Relaxed structures from a DFT study of Cd on Ga's site at the Ga core of the 30° Shockley partial in GaAs (F-43m)

They can include metastable forms and reference structures, such as a clean host or a free molecule. Learned potentials proposed many of the starting structures, and made any amorphous part.

The defect in the dipole's cell (As288CdGa287, charge -1), relaxed in r2SCAN:
576
Lattice="21.4436 -19.6645 0.9696 20.3312 19.6645 -0.8532 0 0 16.0337" pbc="T T T"
As 12.496 9.41 -0.36
Ga 28.718 10.244 -0.295
As 17.197 6.133 -0.183
As 24.153 6.119 -0.15
Ga 26.468 6.925 -0.192
As 19.491 9.393 -0.162
As 26.429 9.383 -0.208
Ga 14.832 10.215 -0.233
Ga 21.81 10.204 -0.155
As 14.859 12.673 -0.207
Ga 17.259 3.682 -0.117
Ga 24.201 3.665 -0.099
Ga 19.519 6.94 -0.149
As 21.808 12.66 -0.122
Ga 17.19 13.487 -0.132
Ga 24.118 13.476 -0.15
As 24.139 15.932 -0.076
Ga 22.019 0.397 0.045
As 17.255 15.941 -0.047
Ga 19.585 16.777 -0.02
As 12.967 -0.454 0.141
Ga 15.212 0.416 0.052
Ga 26.861 -2.853 0.24
Ga 12.986 -2.915 0.287
As 29.295 -6.934 0.401
As 31.649 -3.583 0.397
Ga 10.729 -6.302 0.469
Ga 31.625 -6.061 0.495
As 10.756 -3.892 0.475
As 8.387 -6.989 0.589
Ga 6.1 -2.896 0.719
Ga 34.016 -2.815 0.856
As 6.142 -0.421 0.859
Ga 3.904 0.446 0.966
As 41.23 -0.424 1.097
Ga 38.939 0.41 1.157
As 4.223 2.888 1.204
As 34.172 -0.387 1.272
Ga 6.582 3.692 1.267
As 6.637 6.149 1.369
Ga 34.508 3.725 1.468
As 34.523 6.178 1.54
As 32.258 2.946 1.566
Ga 8.982 6.935 1.557
Ga 11.329 10.258 1.618
As 11.427 2.813 1.683
As 13.69 6.133 1.722
Ga 29.915 7.023 1.679
As 29.88 9.462 1.677
As 9.582 -0.618 1.764
Ga 13.742 3.678 1.798
As 27.634 6.12 1.798
Ga 16.02 6.946 1.807
As 16.003 9.401 1.786
As 22.965 9.385 1.844
Ga 18.33 10.212 1.84
Ga 25.277 10.197 1.806
As 25.265 12.651 1.835
As 18.428 2.857 1.911
As 25.355 2.852 1.901
Ga 20.741 3.669 1.922
Ga 27.663 3.652 1.876
As 20.681 6.122 1.863
Ga 22.998 6.931 1.856
As 18.342 12.668 1.875
Ga 20.663 13.486 1.894
As 23.208 -0.425 2.047
As 30.039 -0.401 1.97
Ga 25.509 0.4 2.012
As 20.712 15.942 1.976
Ga 23.027 16.774 1.958
As 16.274 -0.414 2.113
Ga 11.765 0.399 2.075
Ga 18.573 0.408 2.069
As 18.733 -16.79 2.208
Ga 21.041 -15.96 2.176
As 21.037 -3.689 2.19
Ga 16.407 -2.866 2.216
Ga 23.349 -2.874 2.192
As 21.105 -13.504 2.251
Ga 16.486 -12.676 2.311
Ga 23.423 -12.685 2.261
As 16.502 -10.221 2.335
As 23.447 -10.229 2.289
Ga 18.807 -9.409 2.289
Ga 25.772 -9.413 2.332
As 18.786 -6.955 2.273
As 25.765 -6.958 2.306
Ga 21.096 -6.141 2.256
As 14.115 -3.701 2.306
As 28.052 -3.679 2.286
Ga 30.374 -2.809 2.32
Ga 14.154 -6.155 2.351
Ga 28.092 -6.132 2.377
Ga 9.556 -3.007 2.408
Ga 32.18 0.664 2.369
As 30.45 -10.255 2.484
Ga 11.874 -9.439 2.469
As 11.861 -6.993 2.494
As 32.794 -6.933 2.535
Ga 7.234 -6.196 2.615
As 7.25 -3.751 2.669
Ga 7.496 0.419 2.746
Ga 35.14 -6.156 2.757
As 35.197 -3.705 2.841
Ga 37.549 -2.89 2.936
As 2.837 -0.424 2.975
Ga 0.552 0.42 3.035
As 37.795 -0.438 3.143
Ga 35.508 0.363 3.237
As 7.798 2.832 3.259
As 35.605 2.851 3.457
Ga 10.17 3.592 3.609
As 10.164 6.076 3.594
Ga 33.375 7.02 3.56
As 12.496 9.408 3.65
Cd 31.095 3.853 3.686
As 31.056 6.393 3.682
Ga 12.494 6.935 3.7
Ga 28.741 10.226 3.719
As 14.925 2.856 3.846
As 17.191 6.125 3.827
Ga 26.476 6.937 3.803
As 19.493 9.392 3.845
As 26.437 9.394 3.799
Ga 14.83 10.22 3.779
As 14.85 12.679 3.808
As 28.738 2.8 3.867
As 21.91 2.852 3.936
Ga 17.251 3.672 3.896
Ga 24.215 3.664 3.912
As 24.164 6.12 3.857
Ga 19.515 6.936 3.86
Ga 21.813 10.206 3.852
As 21.82 12.664 3.885
Ga 17.182 13.488 3.882
Ga 24.134 13.485 3.857
As 24.183 15.946 3.929
Ga 22.057 0.402 4.044
Ga 28.861 0.366 3.983
As 17.237 15.942 3.973
Ga 19.564 16.775 3.994
As 26.592 -0.46 4.06
As 19.762 -0.417 4.064
Ga 15.055 0.412 4.087
As 22.189 -16.783 4.172
Ga 17.564 -15.973 4.231
Ga 24.514 -15.951 4.184
As 17.577 -3.684 4.218
As 24.513 -3.71 4.22
Ga 19.878 -2.867 4.185
As 12.731 -0.433 4.198
As 17.633 -13.511 4.297
As 24.584 -13.496 4.268
Ga 19.94 -12.69 4.263
Ga 26.915 -12.681 4.332
As 19.959 -10.233 4.291
Ga 15.359 -9.392 4.35
Ga 22.274 -9.418 4.289
As 22.256 -6.966 4.271
As 15.334 -6.947 4.34
Ga 24.575 -6.157 4.295
Ga 17.634 -6.134 4.279
Ga 12.939 -2.882 4.3
Ga 26.829 -2.889 4.254
As 13.07 -10.211 4.437
As 26.95 -10.221 4.351
As 29.298 -6.932 4.408
As 31.662 -3.582 4.398
Ga 29.284 -9.402 4.46
Ga 10.67 -6.14 4.487
Ga 31.629 -6.06 4.499
As 10.636 -3.659 4.5
As 8.382 -6.988 4.604
Ga 6.17 -2.898 4.721
As 6.419 -0.434 4.816
Ga 34.05 -2.853 4.85
Ga 4.093 0.419 4.937
Ga 32.263 0.647 4.866
As 41.157 -0.425 5.127
Ga 38.868 0.413 5.2
As 4.252 2.876 5.201
As 34.389 -0.452 5.265
Ga 6.598 3.681 5.26
As 6.647 6.142 5.365
Ga 34.506 3.732 5.505
As 34.526 6.183 5.536
Ga 8.987 6.935 5.558
Ga 11.329 10.261 5.625
As 11.385 2.789 5.714
As 13.678 6.116 5.735
Ga 29.909 7.034 5.704
As 29.879 9.47 5.733
As 32.286 2.9 5.757
Ga 13.722 3.653 5.816
Ga 27.638 3.659 5.828
As 27.628 6.127 5.798
Ga 16.011 6.936 5.815
As 16 9.393 5.792
Ga 18.329 10.206 5.846
Ga 25.276 10.192 5.814
As 25.259 12.645 5.85
As 30.228 -0.357 5.935
As 18.434 2.857 5.918
As 25.34 2.85 5.94
Ga 20.745 3.668 5.93
As 20.683 6.121 5.871
Ga 22.999 6.929 5.86
As 22.964 9.383 5.852
As 18.346 12.663 5.879
Ga 20.666 13.484 5.896
Ga 18.591 0.408 6.042
Ga 25.472 0.397 6.049
As 20.721 15.941 5.973
Ga 23.035 16.781 5.951
As 16.299 -0.419 6.061
As 23.181 -0.429 6.079
As 18.721 -16.788 6.218
Ga 21.033 -15.958 6.185
As 21.033 -3.691 6.206
Ga 16.409 -2.871 6.211
Ga 23.344 -2.878 6.205
As 21.1 -13.502 6.26
Ga 16.491 -12.676 6.317
Ga 23.418 -12.677 6.271
As 16.502 -10.221 6.346
As 23.448 -10.222 6.297
Ga 18.807 -9.409 6.303
Ga 25.773 -9.407 6.343
As 18.783 -6.955 6.288
As 25.771 -6.951 6.314
Ga 14.159 -6.159 6.346
Ga 21.094 -6.143 6.27
As 14.117 -3.706 6.286
As 28.069 -3.666 6.288
Ga 30.395 -2.779 6.313
Ga 11.624 0.388 6.272
Ga 11.874 -9.442 6.438
As 11.864 -6.998 6.438
Ga 28.101 -6.122 6.385
As 30.451 -10.255 6.49
As 32.79 -6.93 6.546
Ga 7.228 -6.21 6.634
Ga 9.523 -3.005 6.625
As 7.225 -3.769 6.715
Ga 35.133 -6.148 6.779
As 35.179 -3.693 6.88
As 2.876 -0.416 6.913
Ga 7.352 0.439 6.946
Ga 37.528 -2.877 6.957
Ga 0.586 0.421 6.99
As 37.711 -0.419 7.2
As 9.517 -0.611 7.255
Ga 35.412 0.447 7.321
As 7.76 2.858 7.287
As 35.638 2.902 7.486
Ga 10.149 3.609 7.631
As 10.155 6.087 7.605
Ga 33.365 6.983 7.559
Ga 31.1 3.703 7.691
As 31.066 6.168 7.668
Ga 12.49 6.938 7.708
As 12.496 9.41 7.657
Ga 28.718 10.244 7.739
As 28.812 2.883 7.839
As 17.197 6.132 7.835
Ga 26.467 6.927 7.804
As 26.428 9.385 7.81
Ga 14.833 10.216 7.785
As 14.859 12.674 7.812
Ga 29 0.441 7.905
As 14.945 2.854 7.853
Ga 17.259 3.682 7.901
Ga 24.198 3.664 7.932
As 24.153 6.119 7.869
Ga 19.519 6.939 7.868
As 19.492 9.393 7.854
Ga 21.81 10.204 7.86
As 21.809 12.659 7.895
Ga 17.191 13.488 7.885
Ga 24.118 13.475 7.867
As 24.14 15.931 7.941
As 26.696 -0.41 8.034
As 21.895 2.848 7.954
As 17.256 15.943 7.969
Ga 19.586 16.777 7.996
As 19.717 -0.419 8.084
Ga 15.213 0.415 8.071
Ga 22.019 0.396 8.066
As 22.199 -16.783 8.169
Ga 24.524 -15.953 8.181
As 17.556 -3.688 8.229
As 24.538 -3.685 8.227
Ga 19.861 -2.87 8.196
As 12.967 -0.454 8.159
Ga 17.602 -15.962 8.256
As 17.641 -13.503 8.308
As 24.589 -13.498 8.267
Ga 19.948 -12.683 8.274
Ga 26.922 -12.691 8.333
As 19.969 -10.226 8.301
Ga 22.282 -9.409 8.3
As 22.27 -6.954 8.28
Ga 17.614 -6.142 8.29
Ga 24.59 -6.138 8.302
Ga 12.986 -2.915 8.306
Ga 26.859 -2.856 8.252
As 13.024 -10.226 8.444
As 26.952 -10.228 8.358
Ga 15.332 -9.417 8.358
As 15.308 -6.962 8.352
As 29.294 -6.934 8.418
As 31.642 -3.582 8.408
Ga 29.284 -9.406 8.467
Ga 10.728 -6.302 8.488
Ga 31.624 -6.06 8.511
As 10.756 -3.892 8.495
As 8.387 -6.99 8.62
Ga 6.101 -2.897 8.736
Ga 34 -2.802 8.874
As 6.143 -0.422 8.875
Ga 3.906 0.446 8.982
As 41.232 -0.425 9.114
Ga 38.941 0.411 9.173
As 4.226 2.888 9.219
As 34.165 -0.361 9.287
Ga 6.585 3.692 9.283
As 6.639 6.149 9.385
Ga 34.495 3.74 9.514
As 34.525 6.185 9.548
Ga 8.983 6.936 9.574
Ga 11.33 10.26 9.634
As 11.426 2.813 9.699
As 32.192 2.999 9.713
As 13.689 6.133 9.738
Ga 29.914 6.99 9.678
As 29.888 9.434 9.709
As 9.582 -0.618 9.781
Ga 13.741 3.678 9.814
As 27.624 6.13 9.807
Ga 16.019 6.946 9.823
As 16.004 9.401 9.802
Ga 25.274 10.197 9.822
As 18.424 2.855 9.931
As 25.38 2.855 9.932
Ga 20.736 3.669 9.944
Ga 27.684 3.671 9.866
As 20.68 6.122 9.882
Ga 22.997 6.933 9.872
As 22.963 9.387 9.862
Ga 18.33 10.212 9.855
As 18.343 12.668 9.891
As 25.264 12.652 9.853
Ga 20.663 13.486 9.909
As 30.041 -0.404 9.97
Ga 25.52 0.403 10.028
As 20.714 15.942 9.992
Ga 23.029 16.774 9.974
As 16.273 -0.416 10.132
As 23.217 -0.42 10.067
Ga 11.765 0.399 10.092
Ga 18.571 0.407 10.088
As 18.754 -16.791 10.23
Ga 21.057 -15.958 10.195
As 21.041 -3.686 10.208
Ga 16.405 -2.87 10.234
Ga 23.354 -2.87 10.21
As 21.11 -13.502 10.267
Ga 16.495 -12.675 10.326
Ga 23.427 -12.682 10.278
As 23.45 -10.226 10.306
Ga 18.807 -9.409 10.307
Ga 25.774 -9.41 10.349
As 18.786 -6.955 10.291
As 25.767 -6.954 10.323
Ga 21.098 -6.139 10.274
As 14.113 -3.706 10.324
As 28.052 -3.675 10.301
Ga 30.375 -2.813 10.336
As 16.499 -10.223 10.35
Ga 14.153 -6.161 10.368
Ga 28.093 -6.129 10.395
Ga 9.555 -3.006 10.426
Ga 32.172 0.654 10.393
As 30.451 -10.253 10.501
Ga 11.874 -9.447 10.481
As 11.859 -7.001 10.512
As 32.795 -6.93 10.552
Ga 7.231 -6.191 10.637
As 7.248 -3.748 10.689
Ga 35.138 -6.146 10.773
Ga 7.496 0.42 10.762
As 35.193 -3.69 10.856
Ga 37.549 -2.888 10.951
As 2.84 -0.425 10.991
Ga 0.557 0.42 11.05
As 37.795 -0.436 11.159
Ga 35.51 0.368 11.254
As 7.798 2.833 11.276
As 35.627 2.856 11.47
Ga 10.17 3.592 11.626
As 10.165 6.077 11.611
Ga 33.379 6.981 11.576
Ga 31.09 3.854 11.705
As 31.046 6.268 11.697
Ga 12.494 6.936 11.717
As 12.496 9.409 11.666
Ga 28.739 10.22 11.735
As 17.19 6.125 11.844
Ga 26.472 6.94 11.82
As 26.433 9.395 11.816
Ga 14.83 10.221 11.793
As 14.85 12.681 11.82
As 14.921 2.855 11.863
As 28.844 2.866 11.866
Ga 17.246 3.671 11.913
Ga 24.222 3.667 11.93
As 24.162 6.122 11.874
Ga 19.514 6.938 11.877
As 19.491 9.393 11.862
Ga 21.81 10.208 11.869
As 21.818 12.666 11.902
Ga 17.183 13.488 11.897
Ga 24.131 13.486 11.874
As 24.182 15.947 11.947
Ga 28.92 0.386 12
As 21.915 2.853 11.954
As 17.239 15.943 11.988
Ga 19.566 16.774 12.01
As 19.764 -0.418 12.082
As 26.63 -0.418 12.077
Ga 15.053 0.41 12.104
Ga 22.06 0.402 12.062
As 22.202 -16.783 12.189
Ga 17.587 -15.966 12.243
Ga 24.524 -15.949 12.201
As 17.575 -3.691 12.235
As 24.531 -3.689 12.238
Ga 19.876 -2.87 12.203
As 12.729 -0.435 12.215
As 17.641 -13.506 12.314
As 24.588 -13.494 12.285
Ga 19.949 -12.685 12.28
Ga 26.918 -12.679 12.349
As 19.964 -10.227 12.308
Ga 22.279 -9.41 12.306
As 22.265 -6.955 12.288
Ga 17.627 -6.144 12.297
Ga 24.585 -6.141 12.312
Ga 12.938 -2.885 12.317
Ga 26.851 -2.861 12.272
As 26.952 -10.218 12.368
Ga 15.345 -9.418 12.367
As 15.325 -6.967 12.357
As 29.3 -6.928 12.426
As 31.662 -3.579 12.416
As 13.047 -10.244 12.454
Ga 29.286 -9.4 12.477
Ga 10.669 -6.144 12.504
Ga 31.632 -6.059 12.517
As 10.635 -3.662 12.517
As 8.382 -6.992 12.621
Ga 6.167 -2.892 12.738
As 6.418 -0.43 12.834
Ga 34.044 -2.841 12.868
Ga 32.26 0.647 12.873
Ga 4.093 0.421 12.955
As 41.161 -0.426 13.142
Ga 38.872 0.413 13.215
As 4.254 2.877 13.22
As 34.388 -0.43 13.288
Ga 6.6 3.682 13.278
As 6.649 6.143 13.382
Ga 34.519 3.746 13.496
As 32.234 2.975 13.629
As 34.534 6.189 13.562
Ga 8.988 6.936 13.575
Ga 11.33 10.261 13.642
As 11.383 2.789 13.731
Ga 29.91 7.001 13.738
As 29.887 9.443 13.733
Ga 13.72 3.653 13.833
As 13.677 6.116 13.752
As 27.62 6.135 13.821
Ga 16.011 6.937 13.832
As 16 9.394 13.807
Ga 25.273 10.192 13.833
As 18.43 2.856 13.932
As 25.374 2.856 13.942
Ga 20.741 3.669 13.942
Ga 27.677 3.677 13.861
As 20.683 6.122 13.886
Ga 22.998 6.931 13.878
As 22.961 9.385 13.868
Ga 18.328 10.207 13.863
As 25.258 12.645 13.866
As 18.345 12.663 13.896
Ga 20.665 13.485 13.914
As 30.247 -0.346 13.971
As 20.72 15.942 13.991
Ga 23.034 16.781 13.968
As 16.298 -0.422 14.077
As 23.191 -0.422 14.094
Ga 18.589 0.407 14.058
Ga 25.484 0.403 14.07
As 18.738 -16.789 14.227
Ga 21.046 -15.955 14.198
As 21.038 -3.687 14.222
Ga 16.407 -2.874 14.226
Ga 23.35 -2.872 14.222
As 21.105 -13.499 14.276
Ga 16.502 -12.673 14.335
Ga 23.422 -12.674 14.287
As 23.451 -10.218 14.314
Ga 18.808 -9.407 14.319
As 18.785 -6.954 14.305
As 25.776 -6.944 14.331
Ga 21.096 -6.14 14.286
As 14.116 -3.71 14.301
As 28.078 -3.654 14.308
Ga 30.407 -2.777 14.339
Ga 11.623 0.387 14.288
As 16.501 -10.22 14.365
Ga 25.777 -9.402 14.36
Ga 14.158 -6.165 14.363
Ga 28.106 -6.114 14.402
As 30.452 -10.254 14.507
Ga 11.875 -9.449 14.46
As 11.862 -7.005 14.453
As 32.792 -6.93 14.563
Ga 7.224 -6.204 14.645
Ga 9.522 -3.004 14.641
As 7.223 -3.765 14.729
Ga 35.134 -6.149 14.791
As 35.183 -3.694 14.888
As 2.876 -0.415 14.93
Ga 37.532 -2.879 14.972
Ga 0.585 0.421 15.007
Ga 7.351 0.441 14.964
As 37.716 -0.421 15.213
As 9.516 -0.611 15.272
As 7.76 2.859 15.306
Ga 35.418 0.439 15.353
As 35.639 2.896 15.474
Ga 10.148 3.609 15.648
As 10.155 6.087 15.623
Ga 33.367 6.982 15.591
Ga 31.106 3.703 15.67
As 31.068 6.168 15.703
Ga 12.49 6.938 15.726
Ga 29.006 0.445 15.941
As 14.945 2.854 15.869
As 28.819 2.887 15.873
As 21.897 2.848 15.958
As 19.717 -0.418 16.098
As 26.7 -0.407 16.056
As 22.197 -16.783 16.189
Ga 17.603 -15.963 16.248
Ga 24.523 -15.952 16.199
As 17.557 -3.687 16.245
As 24.54 -3.684 16.244
Ga 19.861 -2.869 16.211
As 17.641 -13.503 16.326
As 24.588 -13.497 16.285
Ga 19.948 -12.683 16.29
As 19.969 -10.226 16.317
Ga 22.283 -9.408 16.316
As 22.271 -6.954 16.295
Ga 17.614 -6.142 16.307
Ga 24.591 -6.137 16.319
Ga 26.921 -12.691 16.35
As 26.952 -10.228 16.374
Ga 15.332 -9.417 16.379
As 15.309 -6.962 16.369
As 13.025 -10.226 16.465
Ga 29.284 -9.405 16.484
